DFT results

crystal; symmetry; case; method; ρ_0λ within the basal plane [10⁻¹⁶ Ω m²]; out-of-plane (c-axis) ρλ product [10⁻¹⁶ Ω m²]
hafnium gallium nitride Hf2GaN; R3m; at 2.5 GPa; DFT (PBEsol); 13.78; 23.00
La2NiGa intermetallic; R3m; -; r2SCAN meta-GGA; 16.20; 15.66